| Formula | Symmetry | Functional | V/N [Å³/atom] |
|---|---|---|---|
| Ti2TaAl3 | Cmmm | r²SCAN | 16.2 |